DFT results

- SrCaO4 (space group P4/mmm): HSE06 hybrid DFT computed band-gap energy 4.80 eV
- AlV (space group P4/mmm): r2SCAN meta-GGA computed band-gap energy 0.00 eV
- Bi2NaKTe4 (space group R-3m): r2SCAN+rVV10 computed band-gap energy 1.41 eV
- ZrCa6O8 (space group Fmmm): r2SCAN meta-GGA computed band-gap energy 4.13 eV